With r²SCAN+rVV10//rev-vdW-DF2, we obtain for the reaction Mo((CH3)3CNH)((CH3)3CN)N* + H* → Mo((CH3)3CN)N* + (CH3)3CNH2* on Mo/N-terminated β-Mo2N(001) (remark: this method puts whole depositions too far uphill; the program warned about an electronic state) a reaction energy E_rxn, non-interacting separate adsorbates of 0.85 eV.

With DD-r²SCAN, we obtain for a niobium–germanium defect pair (Nb(Zr)–Ge(Zr)) in baddeleyite (ZrO₂) (most stable geometry for each charge state) (remark: its two charges lie on unlike sites or axes; not checked against measurements) an ε(-/2-) − E_v of 4.55 eV, a pressure coefficient of the (-1/-2) charge transition level with respect to the valence band edge of 26 meV/GPa and a ∂(E_CBM − ε(-1/-2))/∂P of -24 meV/GPa.

Calculations on S on C's site next to interstitial N in 4H-SiC [P63mc] (4H polytype, charge +1, on the C site with 4 Si at 1.88 to 1.90 Å, atom: N with 1 C at 1.43 Å and 2 Si at 1.64 to 1.90 Å, part of the defect) with HSE06 ΔSCF on r²SCAN geometries (remark: such values missed their lab check) yield a N 1s XPS chemical shift vs. N on the C site (q = +1) of -2.23 eV.

With LAK with a full core hole on r²SCAN geometries, we obtain for an O atom (neighbours Ga at 1.82 Å (which has 4 O), Ga at 1.85 Å (5 O), Zn at 1.94 Å (4 O)) in a-In–Ga–Zn–O with cation ratio In:Ga:Zn = 2:3:1 (pristine, quenched model 3, 1 eV broadening, energies calibrated against the measured ZnO peak) (remark: such values missed their lab check; a learned potential made the glass) a X-ray absorption onset E_onset at the O K edge (0.25 Mb criterion) of 532.83 eV, a spectral centroid E_c of the oxygen K-edge absorption in the range 528 to 548 eV of 538.66 eV, an O K-edge XAS peak position (1st of 2 peaks) of 535.2 eV and an O K-edge NEXAFS peak energy (2nd peak out of 2) of 546.5 eV.

With DFT-r2SCAN, we obtain for a Ga atom (bonded to 4 O; to 5 O without the defect; 2.51 Å from the defect) at an O vacancy holding one H (charge -1; as H on metal; the missing O was bonded to 2 In, 1 Ga and 1 Zn; nearest metals Zn at 1.9 Å, In at 2.3 Å, In at 2.3 Å, Ga at 2.5 Å and In at 3.4 Å) in a-In–Ga–Zn–O with cation ratio In:Ga:Zn = 1:2:1 (remark: such values missed their lab check; a learned potential made the glass; it may ionize in a larger cell; metals trap two of the electrons, and in HSE06 such forms are almost never as stable as charge +1) a ⁷¹Ga quadrupole coupling constant (C_Q) of 10.8 MHz and a quadrupolar asymmetry of 0.51.

Calculations on the transition state of the gas-phase ligand exchange Sc(MeCp)3 + Al(CH3)3 → Sc(MeCp)2(CH3) + Al(MeCp)(CH3)2 (singlet pathway, elementary step 1 of 2) with ωB97X-D3(BJ) yield a modulus of the imaginary frequency ω‡ of 89 cm-1 and a sum of Hirshfeld atomic charges Σq over the fragment from reactant 1 of 0.13 e.

With DD-PBE0 on HSE06 geometries, we obtain for a substitutional cadmium impurity at the indium site in cubic In₂O₃ (charge +1, spin 1, on the In site with 6 O at a mean 2.19 Å, about C2 symmetry, nucleus: In with 6 O at 2.13 to 2.19 Å, 2.19 Å from the atom with the most spin, mean of 2 alike) (remark: a lower, rearranged state exists) a NQCC of ¹¹⁵In of -103 MHz and a Voronoi spin population of the atom of -0.008 electrons.

With HSE06 ΔSCF on r²SCAN+rVV10 geometries, we obtain for an N atom (bonded to 2 C and Si, and to Ta of the surface) of intact adsorbed SiMe3(NMe2) on amorphous Ta₂O₅ with 4.7 OH groups/nm² (adsorbed at a surface density of 0.79 × 10¹⁴ per cm²) (remark: not checked against measurements; one small patch, and a learned potential made the glass; the surface is metastable, as it has a lower form; at best metastable, as a reacted form is lower) a XPS chemical shift of N 1s with respect to N bonded to 2 C and one Si in gaseous (dimethylamino)trimethylsilane of -0.27 eV.